N dangling bond (backed by two Al and one Ga) near the interface of SiO2 on the polar faces of Al0.25Ga0.75N, 1.0 Å deep in Al0.25Ga0.75N, interface 2, N-face (000-1) Al0.25Ga0.75N/SiO2 by HSE06 (remark: one site in one model; this method failed its lab check on Si and SiC) => 0/-1 trap level above the Al0.25Ga0.75N valence band edge 1.78 eV, (0/-1) charge transition level below the CBM of Al0.25Ga0.75N 1.94 eV, thermodynamic charge-state transition energy (0/-1) measured from the valence band top of amorphous SiO2 2.67 eV, depth of the (0/-1) defect level below the conduction band edge of amorphous SiO2 4.81 eV
electron-impact ion-pair formation from gas-phase WClBr4 giving WClBr3⁺ and Br⁻ by B2GP-PLYP-D3(BJ)//ωB97X-D3(BJ) (remark: not checked against measurements) => minimum energy thermochemically required for the reaction at 0 K 6.72 eV
the gas-phase dissociative ionization e⁻ + MoO2S → MoO2⁺ + S + 2 e⁻ by CCSD(T)//ωB97X-D3(BJ) (remark: not checked against measurements; some of this molecule's thresholds have a large triples correction) => minimum energy thermochemically required for the reaction at 0 K 12.73 eV
Σ89 (994)[1-10] symmetric tilt grain boundary in bcc W by PBEsol + Landauer transport (remark: the same calculation in r2SCAN missed its lab check) => area-normalized resistance 1.23 fΩ m², electron reflection coefficient R (mean) 53.0 %, specific Landauer conductance (per unit area) 0.4292 ×10¹⁵ S/m²
gas-phase VOCl3···Al(CH3)3 adduct formed prior to ligand exchange to VO(CH3)Cl2 and Al(CH3)2Cl, singlet state by ωB97X-D3(BJ) => relative entropy at 298 K and 1 bar (vs. separated reactants) -191.1 J/(mol K), d(V–Al) of the additional bond between the reactants 2.75 angstrom, Mayer bond order of the additional V–Al bond between the two reactants 0.14, d(O–Al) of the additional bond between the reactants 1.88 angstrom, Mayer bond order of the additional O–Al bond between the two reactants 0.57, sum of Hirshfeld charges on the atoms of the first reactant -0.21 e
wurtzite Ga0.75Sc0.25N with B on 2.08% of the cation sites, stress-free, one quasi-random Ga35Sc12BN48 cell, single domain by LDA (remark: not checked against measurements) => piezoelectric tensor component e33 1.61 C m⁻², piezoelectric tensor component e31 -0.56 C m⁻², piezoelectric tensor component e15 -0.28 C m⁻², piezoelectric modulus e31,f of a laterally clamped film -1.32 C m⁻²
Ru in place of one N atom 2.4 Å below the N-terminated ε-TaN(10-11) surface, Ru shifts off the site during geometry optimization by rev-vdW-DF2 (remark: metastable, as a structure with a displaced host atom lies over 1 eV lower) => height of Ru relative to the top atomic plane of the clean surface -1.89 angstrom, Ru off-centering distance 0.82 angstrom, d_min(Ru–N) 2.14 angstrom, d_min(Ru–Ta) 2.27 angstrom, Ru Bader charge -0.96 e, max. host atom displacement 0.60 angstrom
Cl at the (11-22)[1-100] symmetric tilt grain boundary of hcp Ru, 1 solute atom per 0.95 nm² by r2SCAN (remark: not checked against measurements; the host has moments that may be an artifact) => E(solute at its most stable site on either fracture surface) − E(solute on a substitutional site in bulk Ru) -6.65 eV